At the DFT-r2SCAN level, cubic MoC (space group Fm-3m) shows an enthalpy of formation of 0.16 eV/atom. When MoC (phase not stated) is measured, the formation enthalpy is -8.368 kJ/mol (298 K).
At the DFT-r2SCAN level, Ho2Pt (space group I4/mcm) shows an enthalpy of formation of -0.96 eV/atom.
At the DFT-r2SCAN level, Ta3Au2C2 (space group R-3m) shows an enthalpy of formation of -0.48 eV/atom.
According to r²SCAN+rVV10, Cs8(SH)4(SeH)3F (space group Pm) (spin-paired calculation) has an enthalpy of formation of -1.08 eV/atom.
At the r²SCAN+rVV10 level, PbGaF7 (space group P2_1/c) shows an enthalpy of formation of -2.45 eV/atom.
According to r²SCAN+rVV10, LiCuTe (space group F-43m) has an enthalpy of formation of -0.54 eV/atom.
According to r²SCAN+rVV10, Mg4CrN4Se (space group I-4) has an enthalpy of formation of -0.91 eV/atom.
According to r²SCAN+U+rVV10, Co3Mn4O14 (space group Cc) has an enthalpy of formation of -1.34 eV/atom.
According to DFT-r2SCAN, La3TaN4 (space group C2/m) has an enthalpy of formation of -1.44 eV/atom.
According to DFT-r2SCAN, Na7Be8MnSiO4(AsO4)7 (space group P1) has an enthalpy of formation of -2.15 eV/atom.
According to DFT-r2SCAN, CsAlGeO4 (space group P2_1) has an enthalpy of formation of -2.47 eV/atom.
At the DFT-r2SCAN level, Pm29CdN29S (space group C2/m) shows an enthalpy of formation of -1.64 eV/atom.
According to DFT-PBEsol, Ba2OsO6 (space group Fm-3m) has an enthalpy of formation of -1.98 eV/atom.
At the r²SCAN+rVV10 level, BeHfTe (space group Cmcm) shows an enthalpy of formation of -0.66 eV/atom.
At the r²SCAN+rVV10 level, TiBe3 (space group R-3m) shows an enthalpy of formation of -0.24 eV/atom.
At the DFT-r2SCAN level, Cd2NbSbO7 (space group Imma) shows an enthalpy of formation of -1.95 eV/atom.
According to DFT-r2SCAN, Cr2N (space group Pbcn) has an enthalpy of formation of -0.45 eV/atom. As measured, Cr2N (P-31m) has a formation enthalpy of -30 kcal/mol (298.15 K).
According to DFT-r2SCAN, Ru5OsAl7 (space group I4mm) has an enthalpy of formation of -0.68 eV/atom.
At the DFT-r2SCAN level, Li2AlNbO4 (space group P63/mmc) shows an enthalpy of formation of -2.78 eV/atom.
At the DFT-r2SCAN level, Zr5Ge2Bi2 (space group Cmce) shows an enthalpy of formation of -0.72 eV/atom.
According to DFT-r2SCAN, Ba2Ac6N7 (space group R-3m) has an enthalpy of formation of -1.15 eV/atom.
At the DFT-r2SCAN level, ReAu11Bi6Sb12Te6 (space group P3) shows an enthalpy of formation of -0.04 eV/atom.
At the r²SCAN+rVV10 level, BaBiSbTe (space group R3m) shows an enthalpy of formation of -0.88 eV/atom.
According to DFT-r2SCAN, Cu3In (space group Pm-3m) has an enthalpy of formation of 0.02 eV/atom.